Within PET-MAD-S 1.6 (machine-learned potential), cubic RaTiO₃ in #221 is found to have a bulk modulus B of 150 GPa.